DFT results

With transition-state theory on HSE06-D3(BJ)//r²SCAN+rVV10, we obtain for the reaction Hf-O-H* + SiH3(NiPr2) → Hf-O-SiH3* + HNiPr2 (next cycle's ligand exchange; following O-H* + HfCl4 → O-HfCl3* + HCl and then O-HfCl3* + H2O → O-HfCl2(OH)* + HCl and then O-HfCl2(OH)* + H2O → O-HfCl(OH)2* + HCl and then O-HfCl(OH)2* + H2O → O-Hf(OH)3* + HCl; the grafted Hf is bonded to one O and one OH of the surface) on alpha-cristobalite SiO₂ (101) surface, single silanol coverage 4.9 /nm² (surface cell area 1.63 nm²) (remark: r2SCAN+rVV10 missed its lab check on barriers) a log₁₀ of the first-order rate constant for reaction from the adsorbed state, in s⁻¹, at 100 °C of 7.6, a log₁₀ of the first-order rate constant for reaction from the adsorbed state, in s⁻¹, at 200 °C of 8.6, a log₁₀ of the first-order rate constant for reaction from the adsorbed state, in s⁻¹, at 300 °C of 9.1 and a log₁₀ of the first-order rate constant for reaction from the adsorbed state, in s⁻¹, at 400 °C of 9.5.
With B2GP-PLYP-D3(BJ)//ωB97X-D3(BJ), we obtain for the removal of one chlorine atom from an isolated GeH₃Cl molecule to leave GeH₃ (remark: not checked against measurements) a dissociation energy at 0 K of 4.08 eV.
Calculations on Ta_6 supported on CH₃-passivated Si(111), every top-layer Si atom capped by a single CH₃ (most stable cluster geometry obtained, surface reaction not included) with r²SCAN+rVV10 (remark: this method missed its lab check; may include a change of the surface itself; rests on an intact structure that is metastable against reacting with the surface) yield a binding energy per atom relative to isolated adatoms (positive = bound) of 4.65 eV and a binding energy of one atom to the rest of the adsorbed cluster, relative to an isolated adatom (positive if bound) of 5.83 eV.
With scalar-relativistic LDA, we obtain for a pair of neutral Ag and Pb atoms in vacuum (lowest-energy state found, zero impact parameter, as a function of c.m. collision energy) (remark: not checked against measurements; lacks spin-orbit coupling, which matters here) a distance of closest approach at 1 eV of 2.013 angstrom, a distance of closest approach at 3 eV of 1.923 angstrom, a distance of closest approach at 10 eV of 1.751 angstrom, a distance of closest approach at 30 eV of 1.538 angstrom and a distance of closest approach at 100 eV of 1.271 angstrom.
Calculations on LaMg₂Ni (space group Cmcm, #63) (r2SCAN cell and atomic positions, with b > c > a) with HSE06 yield a resistivity–mean free path product for transport along a, constant-λ approximation of 13.3 ×10⁻¹⁶ Ω m², a product of bulk resistivity and electron mean free path for current along b, with constant mean free path of 36.3 ×10⁻¹⁶ Ω m², a ρ₀λ product along c (constant mean free path approximation) of 21.0 ×10⁻¹⁶ Ω m² and a resistivity scaling figure of merit ρλ (constant-λ approximation, from orientation-averaged σ) of 20.0 ×10⁻¹⁶ Ω m².
With r²SCAN+rVV10//rev-vdW-DF2, we obtain for the reaction ring-C6* → chain-C6* on Rh(211) (chain-C6: a chain of bare carbon atoms, ring-C6: a ring of bare carbon atoms) (remark: not checked against measurements; the slab's lower magnetic state isn't used) a ΔE of reaction with adsorbates at infinite separation of -1.70 eV.
With RPBE//rev-vdW-DF2, we obtain for the HN(CH₃)₂* → CH₃NHCH₂* + H* step on the Si-terminated RhSi(011) slab (MnP prototype, axes b < a < c) an activation energy from the adsorbed reactant of 1.59 eV and an apparent activation energy relative to the gas-phase reactant of 0.78 eV.
Calculations on interstitial N in NiSi (space group Pnma) (most stable site, N next to 2 Si and 3 Ni, N taken from N2 gas) with r²SCAN+rVV10 on rescaled r²SCAN geometries (remark: not checked against measurements) yield a solution energy without ZPE correction of 1.76 eV and a heat of solution with the ZPE correction calculated in r2SCAN of 1.80 eV.
With RPBE on rescaled r²SCAN geometries, we obtain for the N–vacancy complex in titanium (space group P6₃/mmc, #194) (equilibrium vacancies, 1 bar NH₃ + 1 bar H₂, compound formation excluded) (remark: not checked against measurements; a site further from the vacancy may bind it more; beyond the dilute limit, so only a formal value) a log₁₀ c_eq (dissolved N atoms per host atom, T = 100 °C) of 11.5, a log₁₀ c_eq (dissolved N atoms per host atom, T = 400 °C) of 7.3 and a log₁₀ c_eq (dissolved N atoms per host atom, T = 800 °C) of 5.5.
With ωB97M-V//ωB97X-D3(BJ), we obtain for the gas-phase dissociation SiMe2Cl2⁺ → SiMeCl2 + CH3⁺ (remark: not checked against measurements) a ΔE_diss(0 K) of 3.57 eV.
With BEEF-vdW on rev-vdW-DF2 geometries, we obtain for an ordered monolayer of the thiol C11H24OS (R-SH → RS* + H*, R = 11-hydroxyundecyl, H* on a surface anion) on clean alpha-Al₂O₃ (0001) (5.11 molecules/nm², 1 per cell) (remark: not checked against measurements) a grafting energy per molecule from the vapour onto the ungrafted surface (favourable when negative) of -1.88 eV.
With r²SCAN-D4/SMD//B3LYP-D4, we obtain for the aqueous cleavage of the Si-N bond of SiF3-N(SiH3)2 (a cluster model of silicon nitride) by HF with H3O⁺ (3 further explicit waters, etchant at 1 mol/L, its parts already together, associative path) (remark: this method missed its lab check; the change with temperature is unreliable; ωB97M-V's Si-N barriers are far below those from measured etch rates) a log10(k_Eyring/s⁻¹) per bond at 80 °C with 1 mol/L pre-associated etchant of 4.3.
With PW6B95-D3(BJ)//ωB97X-D3(BJ), we obtain for the bimolecular gas-phase exchange Ta(CH₃)₃Cl₂ + Al(CH₃)₃ → Ta(CH₃)₄Cl + Al(CH₃)₂Cl (remark: not checked against measurements) an enthalpy of reaction at 298 K of 26.6 kJ mol⁻¹.
With PBE0-D3(BJ)//ωB97X-D3(BJ), we obtain for bond scission in a free BBr₃(CO) molecule to form BBr₃ and CO (remark: not checked against measurements) a dissociation energy at 0 K of 0.26 eV.
With ωB97X-D3(BJ), we obtain for gaseous TeS⁻ (doublet, anion of: tellurium monosulfide) a ZPE correction of 0.027 eV and a harmonic frequency of 441 1/cm.
Calculations on gaseous Mo(CF3)F5 with PBE0-D3(BJ) yield a Mo-C bond distance, center to ligand of 2.222 angstrom, a shortest Mo-F bond length (center to ligand) of 1.812 angstrom, a r_max(Mo–F), central atom to ligand of 1.828 angstrom, a central Mo atomic charge from intrinsic atomic orbitals of 2.13 e and a QTAIM charge on the central Mo of 2.96 e.